Simulation summary

InSb in F-43m, Ga on In's site at the intrinsic stacking fault on (111), charge 0 | PBEsol on rescaled r2SCAN geometries (VASP) (remark: not checked against measurements) | segregation energy (on the site nearest the fault plane, negative if bound): 0.021 eV | segregation energy (on the lowest site near the fault, negative if bound): 0.007 eV
zinc oxide in P6_3mc, hexagonal, substitutional Ca solute on the Zn site at the (0001) deformation fault (I2), defect charge of 0 | r²SCAN (remark: not checked against measurements) | segregation energy (on the site nearest the fault plane, negative if bound): 0.025 eV | segregation energy (on the lowest site near the fault, negative if bound): -0.011 eV | change in the fault energy per 1% of sites (estimated for a dilute random solution): 2.6 mJ/m²
aluminum in Fm-3m, cubic, Ag_Al at the unstable stacking fault along the 1/6[11-2] slip path on (111) | RPBE on r2SCAN geometries (remark: not checked against measurements) | segregation energy (on the site nearest the fault plane, negative if bound): -0.009 eV
Mg substituting for one Si atom in the top layer of the Co/Si-terminated CoSi(100) surface | r2SCAN+rVV10 on rescaled rev-vdW-DF2 geometries (remark: the same calculation in rev-vdW-DF2 missed its lab check on pure metals; the slab may have a lower magnetic state) | segregation energy (from the like site 4.4 Å deep, negative if this site is favored): -0.60 eV
molybdenum in Im-3m, cubic, P_Mo at the unstable stacking fault along the 1/2[1-11] slip path on (110) | PBEsol on r2SCAN geometries (remark: not checked against measurements; the reference site may not be converged) | segregation energy (on the site nearest the fault plane, negative if bound): -0.922 eV
silicon carbide in F-43m, cubic, aluminum at a substitutional silicon site at the extrinsic stacking fault on the (111) plane, defect charge of -1 | PBEsol on r2SCAN geometries (remark: not checked against measurements) | segregation energy (on the site nearest the fault plane, negative if bound, from the side of the polar fault on which the guest's energy is lower): 0.056 eV | segregation energy (on the lowest site near the fault, negative if bound, from the side of the polar fault on which the guest's energy is lower): -0.019 eV
copper in Fm-3m, cubic, substitutional V on the Cu site at the maximum of the generalized stacking fault energy (GSFE) curve for 1/2[1-10] slip on the (110) plane | RPBE on r2SCAN geometries (remark: not checked against measurements) | segregation energy (on the site nearest the fault plane, negative if bound): 0.078 eV | segregation energy (on the lowest site near the fault, negative if bound): -0.040 eV
aluminum nitride in P6_3mc, hexagonal, Y_Al at the (10-10) IDB* inversion domain boundary, defect charge of 0 | r²SCAN (remark: not checked against measurements) | segregation energy (on the site nearest the fault plane, negative if bound): -0.055 eV
gallium nitride in P6_3mc, hexagonal, Sb_N at the PSF on the (11-20) plane, shift vector 1/2[1-101], supercell charge 0 | r²SCAN (remark: not checked against measurements) | segregation energy (on the site nearest the fault plane, negative if bound): -1.001 eV
rhodium in Fm-3m, cubic, Pt_Rh at the (111) intrinsic stacking fault | PBEsol on r2SCAN geometries (remark: not checked against measurements) | segregation energy (on the site nearest the fault plane, negative if bound): 0.035 eV | segregation energy (on the lowest site near the fault, negative if bound): 0.005 eV
gallium arsenide in F-43m, cubic, tin on a gallium site at an antiphase domain boundary lying on (110), after in-plane rigid-body translation from the ideal configuration, in the +1 charge state | PBEsol on r2SCAN geometries (remark: not checked against measurements) | segregation energy (on the site nearest the fault plane, negative if bound): -0.232 eV
zirconium in P6_3/mmc, hexagonal, substitutional Hf solute on the Zr site at the (0001) deformation fault (I2) | r²SCAN (remark: not checked against measurements) | segregation energy (on the site nearest the fault plane, negative if bound): 0.008 eV | segregation energy (on the lowest site near the fault, negative if bound): 0.002 eV